Compound	Space group	System	Functional	Remark	Result
amorphous ternary oxide containing gallium and zinc in a mole ratio of 1 to 5	-	Zn atom (bonded to 4 O; 3.51 Å from the defect) at interstitial H (charge +1; as a hydroxyl; nearest metals Zn at 2.4 Å, Zn at 2.4 Å, Zn at 2.5 Å, Zn at 2.6 Å and Zn at 2.8 Å)	r2SCAN	not checked against measurements; a learned potential made the glass; includes a lasting rearrangement of the glass; without the cell's charged background, about 0.2 eV higher per unit of positive charge; with the core hole its sign may differ	Zn 1s binding energy shift in the initial-state approximation, relative to the Zn mean in the pristine film 0.42 eV; initial-state Zn 1s core-level binding energy shift relative to the same atom in the defect-free structure 0.00 eV
silylated SiO₂ (α-cristobalite, (101) face) with 2.4 –OSi(CH₃)₃ and 2.4 residual OH per nm²	-	Zn atom (in a molecule with no bond to the surface; bonded to 2 C) of intact adsorbed ZnEt2, coverage 0.61 per nm²	r2SCAN ΔSCF on r2SCAN+rVV10 geometries	its lab check passed, but had no case like this; one of several forms of this termination; its calibration, in a metal, may not carry over	E_B(Zn 2p3/2) (adsorbate-free surface E_vac = 0, calibrated to one experimental line) 1026.78 eV
a-GeSe₂	-	reaction Se-Se + H2S → Se-SH + H-Se of one molecule with one Se-Se bond, at one 2.35 Å bond picked as typical, with the attacked Se bonded to 1 Se and 1 Ge, and the leaving Se to 1 Se and 1 Ge at an angle of 94° to the bond	r2SCAN+rVV10	this method missed its lab check on reaction energies; a learned potential made the glass	reaction energy relative to the gas-phase molecule and the pristine glass (negative = exothermic) 0.07 eV
P21/c monoclinic ZrO₂ with 3.12% La and 3.12% Sc cation-site substitution and 1.56% compensating O-site vacancies	-	stress-free, one quasi-random Zr30LaScO63 cell	HSE06 on r2SCAN+rVV10 geometries	not checked against measurements	energy above the polar orthorhombic phase (Pca2_1) -48.9 meV per formula unit
monoclinic hafnium oxide	P2₁/c, no. 14	vacancy–Ba complex (V_O–Ba_Hf), charge -1, spin 1/2, on the O site with 3 Hf at a mean 2.08 Å, about C1 symmetry, nucleus: Hf with 7 O at 2.03 to 2.26 Å, 3.5 Å from the atom with the most spin	HSE06	-	integrated spin magnetization in the atom's Voronoi volume 0.007 electrons; N_d↑ − N_d↓ in the atom's PAW sphere 0.005 electrons
Al₂O₃ (amorphous) on In₂O₃(001) (bixbyite)	-	O atom (bonded to 2 Al at 1.85 to 2.01 Å and 2 In at 2.24 to 2.37 Å; 1.9 Å from the defect's centre; 0.4 Å into the amorphous Al2O3 from the interface) at an O vacancy (charge +2; 0.1 Å into the amorphous Al2O3 from the interface) in a stack	HSE06	one small model of the interface; includes a wider rearrangement of the stack	O IAO charge (ground state) -0.82 e
sublimation 1/2 Ga2(C2H6NO)2(Et)4(s) → GaC6H16NO(g) (C2H6NO has SMILES NCC[O-])	-	molecular crystal, space group P21/c, 2 formula units per primitive cell, hypothetical packing copied from the Al analogue	rev-vdW-DF2	this method missed its lab check on differences between like compounds; the molecule's bonding changes as it leaves the crystal; this functional's sublimation energies depend on the pseudopotentials	E_sub (no ZPE or thermal corrections) 112.5 kJ mol⁻¹; Δ_subH at 298 K 108.3 kJ mol⁻¹
gaseous VCpF	-	name: (cyclopentadienyl)fluorovanadium	r2SCAN-D4//ωB97X-D3(BJ)	not checked against measurements	vertical ionization energy 7.41 eV; adiabatic ionization energy (AIE) 7.24 eV
Ge dangling bond backed by Ge_2O, with added SH, in the interface region of HfO₂ on a Ge(001) substrate	-	0.3 Å into the Ge from interface 2, the lower (001) face of Ge against HfO2	r2SCAN	one site in one model; one charge is only metastable; a lower structure may be missing; the passivant also bonds to other atoms; the same calculation in HSE06 missed its lab check	ε(+2/+1) − E_VBM, Ge 0.39 eV
FE o-phase ZrO₂ (Pca2_1) containing clusters of adjacent substitutional Al atoms (12.5% of cations) and compensating O vacancies (3.12% of O sites)	-	stress-free, Zr28Al4O62 cell, uniform polarization reversal through the tetragonal structure	HSE06 on r2SCAN+rVV10 geometries	not checked against measurements; the tetragonal structure is distorted; the reversed state isn't stable	ΔE‡ to reach the t phase 12.8 meV per formula unit
gaseous SbO2	-	name: antimony dioxide	binary-encounter-Bethe (BEB) theory on G0W0 levels//ωB97X-D3(BJ)	not checked against measurements	electron kinetic energy at the ionisation cross-section peak (E_peak) 80 eV
SF₆ adsorbed on the hydroxylated bixbyite Y₂O₃ (111) surface (3.1 bridging OH nm⁻²)	-	coverage 0.52 per nm², reacted: split into SF3 (unbound) and 3 × F (on Y), 3 S-F bonds opened	rev-vdW-DF2//r2SCAN+rVV10	not checked against measurements; other products may be lower	ΔE_ads, reactive, from the gas phase (exothermic < 0) -1.27 eV
amorphous ternary oxide containing indium and zinc in a mole ratio of 1 to 3	-	Zn atom (with a share of the trapped electrons; neighbours O at 1.96, 2.06 and 2.08 Å; nearest metal Zn at 2.62 Å; 1.84 Å from the defect) at an O vacancy holding one H (charge -1; as H on metal; the missing O was bonded to 1 In and 3 Zn; nearest metals In at 1.5 Å, Zn at 1.8 Å, Zn at 1.9 Å, Zn at 2.2 Å and In at 3.3 Å)	HSE06 ΔSCF on r2SCAN geometries	not checked against measurements; a learned potential made the glass; it may ionize in a larger cell; metals trap two of the electrons, and in HSE06 such forms are almost never as stable as charge +1; without the cell's charged background, about 0.2 eV higher per unit of positive charge	XPS chemical shift ΔE_b of the Zn 2p level relative to its mean in the defect-free film 0.12 eV
gas-phase reaction MoCl4(NCMe)2 + H2 → MoHCl3(NCMe)2 + HCl	-	NCMe: acetonitrile	transition-state theory on ωB97M(2)//PBE0-D3(BJ)	not checked against measurements; oxidative addition wasn't searched	log10 of the pseudo-first-order rate constant in s⁻¹ at 100 Pa of co-reactant and 200 °C -10.8; log10 of the pseudo-first-order rate constant in s⁻¹ at 100 Pa of co-reactant and 300 °C -8.2; log10 of the pseudo-first-order rate constant in s⁻¹ at 100 Pa of co-reactant and 400 °C -6.3
a-InGaZnO (In:Ga:Zn = 3:1:1) with one O atom replaced by F	-	at an O site originally bonded to Ga at 1.87 Å, In at 2.18 Å, In at 2.25 Å, In at 2.30 Å	HSE06 (relaxed in HSE06)	a learned potential made the glass; not checked against measurements; one site in one model	Fermi level, counted upwards from the conduction band minimum, at which the ion takes two electrons and parts into a neutral O vacancy and a distant ion (charge +1) 0.76 eV
amorphous Ga-Zn oxide (Ga:Zn = 1:1)	-	Zn atom (with a share of the trapped electrons; neighbours O at 1.95, 1.98 and 2.08 Å; nearest metal Ga at 2.37 Å; 4.7 Å from the defect) at an O vacancy holding one H (charge -1; as H on metal; the missing O was bonded to 1 Ga and 2 Zn; nearest metals Zn at 1.5 Å, Zn at 2.1 Å, Ga at 2.7 Å, Ga at 2.9 Å and Ga at 3.4 Å)	HSE06 ΔSCF on r2SCAN geometries	not checked against measurements; a learned potential made the glass; metals trap two of the electrons; without the cell's charged background, about 0.2 eV higher per unit of positive charge	XPS chemical shift ΔE_b of the Zn 2p level relative to its mean in the defect-free film -0.68 eV
GaAlSb2	P-4m2	interstitial Mo, an ordered alloy	DD-RSH-CAM	a lower state may be missing; this method missed its lab check	lowest thermodynamically stable charge state 0.00 e
Fe substitutional at the Te site of freestanding single-layer 2H-MoTe₂	-	-	r2SCAN+rVV10	such values missed their lab check	trap level E_t − E_v (1+/0) 0.27 eV; trap depth E_c − E_t (1+/0) 0.90 eV; CTL (+1/0) w.r.t. vacuum -4.80 eV; trap level E_t − E_v (0/1-) 0.94 eV; trap depth E_c − E_t (0/1-) 0.24 eV; CTL (0/-1) w.r.t. vacuum -4.14 eV
AlSb (aluminum antimonide)	F-43m, no. 216	lattice Sb atom given an initial recoil energy, bonded to 4 Al, 144-atom cell at 0 K, kicked about 3° off [111], 68° from pointing at a bonded neighbour, on a line that passes 2.3 Å from the Al atom 4.6 Å ahead, one trajectory after a recoil of 13.1 eV	r2SCAN molecular dynamics	-	PKA displacement at t = 7.68 fs 0.35 Å; PKA displacement at t = 10.18 fs 0.46 Å; PKA displacement at t = 15.28 fs 0.68 Å; PKA displacement at t = 23.14 fs 1.02 Å; PKA displacement at t = 34.1 fs 1.47 Å; PKA displacement at t = 52.11 fs 2.13 Å
hafnon (hafnium silicate)	-	vacancy–Ti complex (V_Si–Ti_Hf), charge -1, spin 1/2, about C2v symmetry, nucleus: Hf with 8 O at 2.10 to 2.26 Å, 4.78 Å from the atom with the most spin, mean of 2 alike	HSE06	the isotropic part lacks core polarization	hafnium-177 hyperfine interaction tensor eigenvalue closest to zero -0.67 MHz; ¹⁷⁷Hf A-tensor eigenvalue of intermediate magnitude -0.68 MHz; largest-magnitude principal value of the ¹⁷⁷Hf hyperfine tensor -0.78 MHz
aqueous-phase reaction in which the HO₂⁻ anion oxidizes the Si-H bond of a SiH(SiH₃)₂-H cluster used to model silicon	-	no further explicit waters, etchant at 1 mol/L, multistep oxidation	PBE0-D3(BJ)/SMD//B3LYP-D4	this method missed its lab check; with so few waters the barrier may be far off	Gibbs free energy of activation ΔG‡ at 25 °C for the greatest climb from the reactants or any previously reached minimum 41.9 kJ mol⁻¹; log10 of the Eyring rate constant per bond (s⁻¹) at 25 °C and 1 M etchant 5.4
added fluorine atom in amorphous W₄N	-	in one cell, at the most stable site, with nearby atoms W 2.08, W 2.10, W 2.24 Å away, without zero-point energy	RPBE on rescaled r2SCAN geometries	not checked against measurements; the glass itself settled at a site, which makes this unsure; a most stable site has a host atom moved to another place, and a lower one may have been missed; a learned potential made the glass	solution energy per atom at the energetically most favourable site, relative to F₂(g) -1.53 eV
amorphous ternary oxide containing indium and zinc in a mole ratio of 1 to 5	-	Zn atom (bonded to 4 O; 3.93 Å from the defect) at an O vacancy (charge 0; the missing O was bonded to 1 In and 3 Zn; nearest metals Zn at 1.3 Å, Zn at 1.5 Å, Zn at 2.1 Å, In at 2.6 Å and In at 3.4 Å)	LAK on r2SCAN geometries	such values missed their lab check; a learned potential made the glass; includes a lasting rearrangement of the glass	⁶⁷Zn quadrupolar coupling constant C_Q -12.6 MHz
adsorbate-free Rh (111) facet	-	Cl atom (bonded to W, and to 2 Rh of the surface; Cl-W 2.89 Å, Cl-surface Rh 2.43 to 2.45 Å) of intact adsorbed WOCl4, coverage 1.01 per nm²	RPBE ΔSCF on r2SCAN+rVV10 geometries	its lab check passed, but had no case like this; partly dissociated, with a bond stretched by over 18%; at best metastable, as a reacted form is lower	Cl 2p3/2 core-level binding energy relative to E_F (calibrated against one experimental peak) 198.43 eV
a-Sn-Zn-O (Sn:Zn = 2:1) containing an H_i defect	-	-	HISS	a learned potential made the glass; not checked against measurements; leaves out levels buried in the valence band; some of its traps are shallow in r2SCAN, and may ionise in a larger cell	standard deviation over sites of the occupied Kohn-Sham defect level, charge -1, hydroxyl beside two trapped electrons 0.75 eV
Ti-O bond breaking by HF(aq) plus H₃O⁺(aq) in TiO₂ modeled as a Ti(OH)₃-OTi(OH)₃ cluster	-	3 further explicit waters, etchant at 1 mol/L, its parts already together, a path on which the metal first binds the new group	r2SCAN-D4/SMD//B3LYP-D4	this method missed its lab check; no saddle was found, so a constrained structure stands in for it; includes the metal's uptake of water; the metal may hold too few waters; forms with a further bridge, which can be much lower, were left out	Gibbs energy at 25 °C of the second transition state, where the titanium–oxygen bond breaks, referenced to infinitely separated reactants -12.1 kJ mol⁻¹
β-Si₃N₄(0001) with 6.0 NH₂/nm² and 6.0 NH/nm²	-	band of the Si-N stretch of NH bonded to Ru and Si (one mode per cell) at the reacting site after the step N-H* + Ru(EtCp)(dmpd) → N-Ru(EtCp)* + Hdmpd (dmpd = 2,4-dimethylpentadienyl), 1.5 nm² cell	rev-vdW-DF2	the product may have lower forms	mean bond distance of the stretching bonds 1.715 Å
HfC	Fm-3m	Rh migration by the vacancy mechanism, on Hf's site, paired with a vacancy of Hf	r2SCAN	not checked against measurements; a lower path may be missing; activation energies built on it missed their lab check	E_m (3D) 4.77 eV; highest saddle-point energy for solute jumps, relative to the most stable solute–vacancy pair 3.53 eV
In-Ga-Zn oxide (amorphous, 1:2:1 metal atomic ratio)	-	O atom (bonded to 2 Ga and 1 Zn; 3.34 Å from the defect) at interstitial H (charge -1; as a hydroxyl; nearest metals Zn at 2.5 Å, Ga at 2.5 Å, Ga at 2.6 Å, Zn at 2.9 Å and Ga at 3.1 Å)	LAK on r2SCAN geometries	such values missed their lab check; a learned potential made the glass; it may ionize in a larger cell; metals trap two of the electrons, and in HSE06 such forms are almost never as stable as charge +1; includes a lasting rearrangement of the glass	oxygen-17 quadrupolar coupling C_Q 4.55 MHz
Ru at the fcc Ir Σ9 (114)[1-10] symmetric tilt GB	-	one solute atom per 1.25 nm²	RPBE	the same calculation in r2SCAN missed its lab check	impurity segregation energy from substitutional solution in bulk iridium, energetically most favourable site (negative if bound) 0.00 eV
clean Si₀.₅Ge₀.₅(100)-p(2×2) with buckled dimers	-	N atom (bonded to 2 C and Hf, and to Si of the surface) of intact adsorbed HfCp(NMe2)3, coverage 0.82 per nm²	HSE06 ΔSCF on r2SCAN+rVV10 geometries	its lab check passed, but had no case like this; one random arrangement of the alloy; partly dissociated, with a bond stretched by over 18%; at best metastable, as a reacted form is lower	E_B(N 1s) (adsorbate-free surface E_vac = 0, calibrated to one experimental line) 404.05 eV
zircon (ZrSiO₄)	-	Zr-site Y (Y_Zr), net spin 2 μB at charge +1 and 1 μB at charge 0	DD-r2SCAN	-	mass-weighted structural difference ΔQ = (Σ m_i ΔR_i²)^½ between charge states +1 and 0 2.41 amu^½ Å; ΔR_max between charge states +1 and 0 0.17 Å